First-principles data

LAK on r2SCAN geometries gives an In atom (bonded to 5 O at 2.07 to 2.24 Å) in a-InGaZnO4 (low density, 5.53 g/cc) (sample 7, generated by quenching, no defect introduced) (remark: such values missed their lab check, which had only other elements; a learned potential made the glass) a ¹¹⁵In quadrupolar coupling constant C_Q of 285 MHz.

rev-vdW-DF2//r2SCAN+rVV10 gives benzene adsorbed on fluorinated monoclinic HfO2(-111), with 18.3 F per nm² (0.76 intact molecules per nm²) (remark: not checked against measurements; the surface is metastable, as it has a lower form) an adsorption energy, negative when adsorption is favourable of -0.43 eV.

r2SCAN+rVV10 predicts that (0001)-oriented α-quartz SiO2 taken from a bare surface of siloxane bridges to a loading of 3.5 adsorbed HF per nm² (1.44 nm² surface cell) (remark: a rebuilt layer, which a real surface needn't reach) has an energy of the highest occupied electronic state in the slab's upper half, with the vacuum level at zero of -8.39 eV and a LUMO energy of the top half of the slab with respect to the vacuum level of -1.92 eV.

r2SCAN+rVV10 gives the reaction [C4H7O]* + Ru(tmm)(CO)3 → [C4H7O]Ru(tmm)(CO)2* + CO (Ru(tmm)(CO)3 = tricarbonyl(trimethylenemethane)ruthenium) at a full inhibitor layer of butanal (bound by butanal → C4H7O* + H*; 3.8 per nm²) on clean TiSi2(001) with the C54 structure (1.57 nm² supercell) (remark: not checked against measurements; the slab has a lower form) a ΔE_rxn (separated reactants → adsorbed products) of 0.06 eV and a reaction energy from the separated reactants to the separated products of 0.99 eV.

RPBE//r2SCAN+rVV10 predicts that the reaction Ru(C6H6)(chd) → Ru(chd)* + C6H6* (Ru(C6H6)(chd) = (benzene)(1,3-cyclohexadiene)ruthenium) on bare Ru(0001) (1.01 nm² cell) (remark: r2SCAN+rVV10 missed its lab check on barriers; a higher saddle may lie on the way; crowded by its periodic images; the adsorbed molecule has a nearly broken bond; the saddle covers only part of the step) has an activation energy from the adsorbed state of 0.92 eV.

r2SCAN+rVV10//rev-vdW-DF2 predicts that the reaction AlCpCl2* → AlCpCl* + Cl* on Al-terminated θ-CuAl2(001) (remark: the same calculation in rev-vdW-DF2 missed its lab check; the saddle has no imaginary mode on a rigid slab) has an activation barrier relative to the adsorbed reactant of 0.28 eV and an E_TS relative to the gas-phase reactant of -1.32 eV.

r2SCAN+rVV10 gives the zinc-blende phase of GaN in which zinc substitutes for 8.33% of the cations and oxygen for 8.33% of the anions (zero stress, one Ga44Zn4N44O4 special quasirandom structure (SQS)) an effective coordination number around N of 4.0 and a mean interatomic distance from N to its bonded neighbors of 1.941 angstrom.

ωB97X-D3(BJ) gives gaseous ZrCl4(CO)⁺ (doublet, cation of: carbonyltetrachlorozirconium) an E_ZPE of 0.340 eV, a smallest harmonic wavenumber of 42 1/cm and a highest harmonic vibrational frequency of 2359 1/cm.

DFT-LDA gives tetragonal P42/nmc HfO2 with Al substituting 6.25% of the cation sites and charge-compensating vacancies on 1.56% of the O sites (film constrained in plane to the (001) net of the polar phase, biaxially strained by -1%, own lowest-energy orientation, alloy modeled by one Hf30Al2O63 SQS) (remark: the same calculation in r2SCAN+rVV10 missed its lab check; the tetragonal cell is distorted, and is tetragonal only on average) an energy referenced to the polar Pca21 film of 23.7 meV per formula unit.

transition-state theory on rev-vdW-DF2//r2SCAN+rVV10 predicts that the reaction [C4H10O3P]H* + Hf(NMe2)4 → [C4H10O3P]Hf(NMe2)3* + HNMe2 (Hf(NMe2)4 = tetrakis(dimethylamido)hafnium) at a full inhibitor layer of butylphosphonic acid (bound by BuPO3H2 → PC4H10O3* + ½ H2; 5.4 per nm²) on bare W(110) (1.48 nm² cell, gas at 10 Pa) (remark: not checked against measurements; from a constrained structure, not a true saddle; the final products' energy is unknown; with estimated vibrations) has a common logarithm of the net per-site reaction rate in s⁻¹ at 150 °C, competition from other reactions ignored of -61.6, a common logarithm of the net per-site reaction rate in s⁻¹ at 250 °C, competition from other reactions ignored of -51.2 and a common logarithm of the net per-site reaction rate in s⁻¹ at 350 °C, competition from other reactions ignored of -44.0.

DD-r2SCAN + one-dimensional multiphonon theory with HSE06 coupling predicts that Cu on Si's site in diamond cubic Si (space group Fd-3m) (net spin 0 μB at charge -1 and 1 μB at charge -2) (remark: the spin is unsure; such values missed their lab check badly, and real capture can be far faster) has an electron capture cross section by direct multiphonon emission at room temperature for the defect in charge state -1 of 1.9e-17 cm².

r2SCAN+rVV10 predicts that the reaction Si-O + NH3 → Si-NH2 + H-O of one molecule with one Si-O bond in a-SiO2 (1 OH per 6 Si, Si36O75H6 supercell) (average of 3 typical bonds) (remark: this method missed its lab check on reaction energies; the glass is a bond-switching model) has a ΔE_rxn (vs. free molecule + empty glass, negative = favourable) of 0.91 eV.